DFT results

Formula, Space group, System, Theory, Remark, Result
ordered In0.5Al0.5As0.5Sb0.5, R3m, -, rev-vdW-DF2, doubtful: it includes the strain energy of another functional's geometry, ΔHf -0.16 eV/atom
zinc cadmium oxide ZnCd2O3, Cc, -, r2SCAN, -, crystal density 6.412 g/cm³; mean NN distance 2.043 Å; lattice constant a 5.964 Å; lattice parameter b 10.46 Å; lattice parameter c 5.914 Å; lattice angle β of the conventional cell 108.3 degrees
W2IrNi intermetallic, Pmm2, uniaxial strain ε = -3% along [100], r2SCAN, -, longest W–X distance (X = first-shell neighbor) 2.818 Å; average strain perpendicular to the loading direction 0.765 %
GeSiO4, Cc, -, SevenNet-l3i5 (machine-learned potential), -, atomic volume 16.3 Å³/atom